DFT results

crystal & system & method & result \\
\hline
gas-phase reaction GaMe2(NSi2H6) → GaMe2 + NSi2H6 & NSi2H6: disilylamido & PBE0-D3(BJ) & d(Ga-N) to the leaving ligand in the reactant 1.865 Å; total WMBO to the leaving ligand 0.87; inverse compliance constant of the breaking bond 278 N/m; sum of Bader atomic charges over the leaving ligand in the reactant -0.61 e; electronic dissociation energy to unrelaxed fragments 431 kJ mol⁻¹ \\
gas-phase reaction GaCl3(py) → GaCl3 + pyridine & py: pyridine & PBE0-D3(BJ) & d(Ga-N) to the leaving ligand in the reactant 2.035 Å; total WMBO to the leaving ligand 0.46; inverse compliance constant of the breaking bond 137 N/m; sum of Bader atomic charges over the leaving ligand in the reactant 0.16 e; electronic dissociation energy to unrelaxed fragments 189 kJ mol⁻¹ \\
gas-phase reaction GaEt3(NH2Me) → GaEt3 + MeNH2 & - & PBE0-D3(BJ) & d(Ga-N) to the leaving ligand in the reactant 2.164 Å; total WMBO to the leaving ligand 0.41; inverse compliance constant of the breaking bond 76 N/m; sum of Bader atomic charges over the leaving ligand in the reactant 0.10 e; electronic dissociation energy to unrelaxed fragments 108 kJ mol⁻¹ \\
the gas-phase reaction Ga(NH2) → Ga + NH2 & - & PBE0-D3(BJ) & d(Ga-N) to the leaving ligand in the reactant 1.865 Å; total WMBO to the leaving ligand 1.10; inverse compliance constant of the breaking bond 282 N/m; sum of Bader atomic charges over the leaving ligand in the reactant -0.61 e; electronic dissociation energy to unrelaxed fragments 364 kJ mol⁻¹ \\
the gas-phase reaction Ga(NMe2) → Ga + NMe2 & - & PBE0-D3(BJ) & d(Ga-N) to the leaving ligand in the reactant 1.873 Å; total WMBO to the leaving ligand 1.04; inverse compliance constant of the breaking bond 276 N/m; sum of Bader atomic charges over the leaving ligand in the reactant -0.58 e; electronic dissociation energy to unrelaxed fragments 305 kJ mol⁻¹ \\
the gas-phase reaction GaCl2(hmds) → GaCl2 + hmds & hmds: bis(trimethylsilyl)amido & PBE0-D3(BJ) & d(Ga-N) to the leaving ligand in the reactant 1.810 Å; total WMBO to the leaving ligand 0.90; inverse compliance constant of the breaking bond 352 N/m; sum of Bader atomic charges over the leaving ligand in the reactant -0.48 e; electronic dissociation energy to unrelaxed fragments 388 kJ mol⁻¹ \\
gas-phase reaction GaMe2(NHiPr) → GaMe2 + NHiPr & - & PBE0-D3(BJ) & d(Ga-N) to the leaving ligand in the reactant 1.818 Å; total WMBO to the leaving ligand 1.04; inverse compliance constant of the breaking bond 357 N/m; sum of Bader atomic charges over the leaving ligand in the reactant -0.56 e; electronic dissociation energy to unrelaxed fragments 373 kJ mol⁻¹ \\
the gas-phase reaction GaBr3(NHMe2) → GaBr3 + HNMe2 & - & PBE0-D3(BJ) & d(Ga-N) to the leaving ligand in the reactant 2.059 Å; total WMBO to the leaving ligand 0.46; inverse compliance constant of the breaking bond 128 N/m; sum of Bader atomic charges over the leaving ligand in the reactant 0.16 e; electronic dissociation energy to unrelaxed fragments 191 kJ mol⁻¹ \\
gas-phase reaction Ga(nacnac)3 → Ga(nacnac)2 + nacnac & nacnac: N,N'-dimethyl-2,4-pentanediiminato & PBE0-D3(BJ) & d(Ga-N) to the leaving ligand in the reactant 2.104 Å; total WMBO to the leaving ligand 0.96; sum of Bader atomic charges over the leaving ligand in the reactant -0.62 e; electronic dissociation energy to unrelaxed fragments 420 kJ mol⁻¹ \\
the gas-phase reaction GaMe3(NCMe) → GaMe3 + MeCN & NCMe: acetonitrile & PBE0-D3(BJ) & d(Ga-N) to the leaving ligand in the reactant 2.228 Å; total WMBO to the leaving ligand 0.36; inverse compliance constant of the breaking bond 37 N/m; sum of Bader atomic charges over the leaving ligand in the reactant 0.04 e; electronic dissociation energy to unrelaxed fragments 56 kJ mol⁻¹ \\